First-principles data

## SnGe7C4 in P3m1, +1% uniaxial strain along [11-20]
r²SCAN results
DOS near EF (about ±0.4 eV): 0.137 states/eV per atom
strain energy per atom: 0.814 meV/atom
stress along the uniaxial loading direction (positive for tension): 1.724 GPa

## CsZnScF6 in P312, #149
PBEsol results
min. optical phonon freq. at Γ (imag. as negative): 57.12 1/cm
average high-frequency dielectric constant: 2.157
mean long-wavelength refractive index: 1.469
birefringence (ne − no): -0.041

## Mg2Zn3STe4 in R3m
MACE-MPA-0 (machine-learned potential) results
E_f: -0.7 eV atom⁻¹

## La2Rh4FeNiB2 in I4/mmm
PBEsol results
S-wave velocity of the polycrystalline material: 2.597 km s⁻¹
Debye temperature (elastic): 355.6 K

## La2CaAl in P4/mmm
MACE-MPA-0 (machine-learned potential) results
isotropic shear modulus μ (Hill approximation): 12.91 GPa
Hill-averaged Young's modulus: 33.72 GPa
second-order elastic constant C11: 47.82 GPa
second-order elastic constant C12: 11.24 GPa
second-order elastic constant C13: 26.90 GPa
second-order elastic constant C33: 35.90 GPa

## half-Heusler lithium zinc arsenide
HSE06@PBE results
calculated Eg: 1.6 eV
experiment: band gap 1.51 eV

## InAlS2 in Pnma, #62
r²SCAN results
conduction-band effective mass: 0.33 m_e

## MoIr2Si2 in P-3m1, #164
LDA results
E_f: -0.3 eV atom⁻¹

## HgSiAsH in P3m1
rev-vdW-DF2 results
remark: without LO-TO splitting
top zone-centre optical mode: 2075 1/cm

## Sr2LaNbO6 in C2/m, #12
MACE-MPA-0+D3(BJ) (machine-learned potential) results
min. optical phonon freq. at Γ (imag. as negative): -37.64 1/cm

## manganese aluminum in Pm-3m, #221, +1.6% (110) biaxial strain
PBEsol+DMFT results
calculated Eg: 0.0 eV

## MgZn7S5Se3 in P3m1, #156
PBEsol results
conduction-band effective mass: 0.15 m_e

## ZrTiPd in I4mm, #107
PBEsol results
min. optical phonon freq. at Γ (imag. as negative): 132.2 1/cm

## AgAl3As2Se2 in P-4m2, #115
LDA results
calculated smallest valence-to-conduction band gap at the same k-point: 1.142 eV

## Na2AuAs in Cmcm, #63
PET-MAD-S 1.6 (machine-learned potential) results
E_f: -0.6 eV atom⁻¹

## MgCdSe2 in P-4m2, #115
LAK results
calculated Eg: 2.3 eV

## ScInAl2O6 in P-3m1, #164, 4 GPa
HSE06 results
calculated Eg: 4.9 eV

## KAuC2 in P42/mmc
PBEsol results
average high-frequency dielectric constant: 4.301
mean long-wavelength refractive index: 2.074
birefringence (ne − no): -0.402

## magnesium orthogermanate in Imma, #74, 12 GPa
r²SCAN results
unit-cell edge length a: 5.704 Å
unit cell dimension b: 11.54 Å
unit-cell edge length c: 8.167 Å
volumetric mass density: 4.578 g/cm^3
mean distance to the closest neighbouring atom: 1.833 Å
shortest bond length from O to its first coordination sphere: 1.734 Å
experiment: Mg2GeO4 (orthorhombic, Pnma) at ambient pressure: density 4.02 g/cm³

## WZn2Ga in P4/mmm, #123
PET-OMat-S (machine-learned potential) results
E_f: 0.2 eV atom⁻¹

## Ti2SiN in P6_3/mmc, #194
PBEsol results
E_f: -1.4 eV atom⁻¹

## ZrPd2Au in I4/mmm, #139, 20 GPa
OFR2 results
DOS near EF (about ±0.2 eV): 0.298 states/eV per atom
average band velocity magnitude at EF: 6.254 10⁵ m/s

## CuGeNO in Pmmn, #59
MACE-MPA-0 (machine-learned potential) results
remark: doubtful: it relaxed to a cell whose proportions differ from the given one's by over 8%
E_f: -0.3 eV atom⁻¹

## Ba2Sc2Ag2SeS5 in Cm, #8
TM results
hole conductivity effective mass (directional harmonic mean): 0.534 m_e